r2SCAN meta-GGA gives PtGeO3 (Pmma) a net magnetic moment μ of 0.00 Bohr magnetons per atom.